Calculated properties

[r²SCAN + a Boltzmann size-effect model] orthorhombic YCoSi₂ in Cmcm, averaged over orientations, single crystal with fully diffuse surfaces (remark: not checked against measurements; its bulk resistivity comes from a calculation that missed its lab check): thin-film resistivity at 295 K (5 nm thick) = 55.7 μΩ cm, thin-film resistivity at 295 K (10 nm thick) = 45.9 μΩ cm, thin-film resistivity at 295 K (20 nm thick) = 41.0 μΩ cm, thin-film resistivity at 295 K (50 nm thick) = 38.3 μΩ cm
[r²SCAN + a Boltzmann size-effect model] orthorhombic Pd₃Be in Cmcm, (101) top surface, current along [10-1], single crystal with fully diffuse surfaces (remark: not checked against measurements; its bulk resistivity comes from a calculation that missed its lab check): thin-film resistivity at 295 K (5 nm thick) = 20.4 μΩ cm, thin-film resistivity at 295 K (10 nm thick) = 14.3 μΩ cm, thin-film resistivity at 295 K (20 nm thick) = 10.9 μΩ cm